Simulation summary

r2SCAN+rVV10 predicts that the band of the rock of CH3 bonded to Si (mixed with the antisymmetric Si-C stretch of CH3 bonded to Si; the 2nd highest in wavenumber of 3 such; 2 modes per cell) at the reacting site before the step O-SiMe3* + InMe3 → O-InMe2* + SiMe4 (earlier: SiMe3(NMe2) binds at O-H and loses NMe2 as HNMe2) on (101) surface of α-cristobalite SiO<sub>2</sub> with 4.9 Q³ silanols/nm² (1.6 nm² cell) (remark: such values missed their lab check in r2SCAN+rVV10) has a lowest harmonic frequency in the band of 758 1/cm and a harmonic frequency ω of the band's highest-frequency mode of 767 1/cm.